DFT results

Formula  Space group  Case  Method  Remark  top zone-centre optical mode [1/cm]
CuAlTi2O6  R3, #146  -3% axial strain in the [1-100] direction  rigid-ion Morse (force field)  without LO-TO splitting  862